Calculated properties

r2SCAN meta-GGA run on AgSO4·H2O in P-1, #2 finished: single-crystal elastic constant C24 = 2.2 GPa, single-crystal elastic constant C25 = -0.4 GPa, single-crystal elastic constant C26 = 2.3 GPa, single-crystal elastic constant C34 = -2.2 GPa, single-crystal elastic constant C35 = -0.3 GPa, single-crystal elastic constant C36 = 5.3 GPa
r2SCAN meta-GGA run on Cu3MnS4 in I-42m, #121 finished: volume per atom = 17.8 Å^3/atom